Computed values

Na2TiMoO6 (R3), -1.5% biaxial strain in the (0001) plane
functional: rev-vdW-DF2
calculated band gap: 2.10 eV